Calculated properties

r2SCAN+rVV10 shifted to the HSE06 gap gives Dy1 Na4 Sc3 Te8 (R-3m) (remark: 4f levels left out) a calculated onset above band gap of 0.63 eV, an onset of direct absorption at 10 per μm of 2.26 eV, a direct absorption at 589 nm of 0.66 per μm and an efficiency of an ideal solar cell 0.5 μm thick by direct absorption of 15.1 %.
DFT-r2SCAN gives Ca1 La3 Ru1 (Pm-3m) a mean Bader charge (Ca) of 0.50 e, a mean Bader charge (La) of 0.49 e and a mean Bader charge (Ru) of -1.98 e.
DFT-r2SCAN predicts that Ag2 Ba2 La1 O8 Ta1 (P4/mmm) has a field gradient Vzz (Ag) of 4.09 ×10²¹ V/m², a field gradient's asymmetry (Ag) of 0.00, a field gradient Vzz (Ba) of 2.67 ×10²¹ V/m², a field gradient's asymmetry (Ba) of 0.00, a quadrupole coupling size (Ba) of 15.2 MHz and a highest NQR line (Ba) of 7.62 MHz.
DFT-r2SCAN predicts that La8Ni2C (C2/m) has an electrons per atom (filled shells, La 5d) of 2.2, a band centre from the Fermi level (filled shells, La 5d) of -1.36 eV, an electrons per atom (filled shells, La 4f) of 0.1, a band centre from the Fermi level (filled shells, La 4f) of -1.27 eV, an electrons per atom (filled shells, Ni 3d) of 8.8 and a band centre from the Fermi level (filled shells, Ni 3d) of -2.12 eV.
DFT-r2SCAN predicts that Co1 Ga2 Y6 (P-62m) has a formation energy of -0.33 eV/atom.
DFT-r2SCAN predicts that F1 O4 P1 Sn1 (Pnma) has a bulk over shear modulus of 1.56, a longitudinal sound speed of 5.34 km/s, a transverse sound speed of 3.14 km/s, a mean sound speed of 3.48 km/s, a Debye temperature of 443 K and a minimum lattice thermal conductivity of 1.2 W/(m K).
r2SCAN+U+rVV10 predicts that Cl8 Fr1 V2 (C2/m) has a site moments (V) of 1.32 μB.
r2SCAN with spin–orbit coupling gives C2H8NO2P (P21/c) a valence spin splitting of 0.00 meV, a valence spin splitting coefficient α of 0.00 eV Å, a conduction spin splitting of 0.00 meV and a conduction spin splitting coefficient α of 0.00 eV Å.